Simulation summary

* low-density a-InGaZnO4 (ρ = 5.24 g/cm³), O atom (bonded to 1 In, 1 Ga and 1 Zn at 1.81 to 2.04 Å), quenched structure 5, no defects: LAK on r2SCAN geometries (remark: such values missed their lab check; a learned potential made the glass) ¹⁷O NMR quadrupolar coupling parameter C_Q 4.94 MHz